gas-phase ion-pair formation e⁻ + Sc(tBu)Cl2 → Sc(tBu)Cl⁺ + Cl⁻ + e⁻ by B2GP-PLYP-D3(BJ)//ωB97X-D3(BJ) (remark: not checked against measurements) -> thermodynamic energy threshold E_thr at 0 K 7.64 eV
Gd:ZrO2 in the antipolar Pbca phase, 12.5 cation% Gd, with compensating V_O on 3.12% of O sites, on a (111) polar-phase template at -2% epitaxial strain, in its own energetically favored orientation, one Zr28Gd4O62 quasirandom configuration by PBEsol (remark: not checked against measurements) -> shortest edge length of the pseudo-cubic unit cell 5.085 angstrom, second-longest pseudocubic lattice parameter 5.118 angstrom, longest pseudocubic lattice parameter 5.198 angstrom
α-cristobalite SiO2(101) at 4.9 single silanols nm⁻² after addition of HF (2.5 nm⁻²), one impact of a neutral 25 eV Ar atom, incidence normal to the surface, impact site 0.1 Å from the uppermost Si atom, passing 0.65 Å from F sitting 0.4 Å above the top and 0.10 Å from Si sitting 1.1 Å below the top, target at 0 K, taken at the strongest force on the projectile by RPBE on r2SCAN geometries (remark: not checked against measurements; one trajectory, not a mean) -> potential energy relative to the slab at rest and the projectile at infinity 8.54 eV
AlSc (Pm-3m), niobium at the aluminum position by PBEsol on r2SCAN geometries (remark: not checked against measurements) -> Nb impurity formation energy, referenced to bulk Nb and bulk Al 0.41 eV
substrate-free Hf0.5Zr0.5O2 film with a thickness of 6 cation layers, cut parallel to the (011) plane of the polar Pca21 crystal, polar c axis, layer-by-layer Hf/Zr ordering, OH⁻ and H⁺ adsorbed on the positive and negative faces respectively, each at 1 per 37 Å² by one-shot HSE06 on r2SCAN+rVV10 orbitals and geometries (remark: not checked against measurements; the bare film is only metastable) -> E_ads per charge pair put on the faces of the bare film by taking up H2O (negative if favourable) -2.949 eV
reaction Hf(CH3)2Cp2* → Hf(CH2)(CH3)Cp2* + H* on Hf/N-terminated HfN(100) by optB88-vdW//rev-vdW-DF2 (remark: the same calculation in rev-vdW-DF2 missed its lab check; an adsorbed state has a lower form, perhaps behind a barrier; the barrier may be too low, as DFT didn't follow the whole path) -> intrinsic activation energy of the surface step, from the adsorbed reactant 1.14 eV
amorphous In-Zn oxide (In:Zn = 1:5), metal with a share of the trapped electrons at interstitial H (charge -1; with two electrons trapped on metals) by r2SCAN ΔSCF (remark: not checked against measurements; a learned potential made the glass; most sites may ionize in a larger cell; some sites include a lasting rearrangement of the glass; most sites are probably less stable than at charge +1) -> intersite spread in the chemical shift of the Zn 2p photoelectron binding energy (1σ, restricted to the 30 sites where that atom is Zn) 0.28 eV
initially clean diamond(100)-(2×1) with symmetric dimers after adsorption of 4.0 Cl atoms per nm², reaction HCl(g) → Cl(surface) + 1/2 H2(g), 1.01 nm² supercell by RPBE//r2SCAN+rVV10 (remark: r2SCAN+rVV10 missed its lab check on metals; r2SCAN+rVV10's magnetism here may be an artefact) -> mean ΔE_rxn from zero up to this coverage -0.78 eV